Computed values

Compound, Symmetry, Method, Result
Sr2CdPb, Fm-3m, DFT-r2SCAN, shear modulus 23.6 GPa; Young's modulus 56 GPa
NaCuS, No. 70, DFT-HSE06, calculated band gap 3.07 eV
Na6BiH2Br, No. 123, r²SCAN+rVV10, formation energy -0.61 eV per atom
PbThF6, No. 174, DFT-r2SCAN, electronic permittivity by r2SCAN 2.66